Computed values

germanium vacancy close to the Ge(001)/GeO<sub>2</sub> interface, distance to interface 2 = 0.1 Å, in a-GeO<sub>2</sub>, nearest neighbors 1 × Ge, 3 × O by TASK (remark: one site in one model; shallow levels aren't counted; includes a wider rearrangement of the stack) => stable charge state throughout the Ge band gap 0.00 e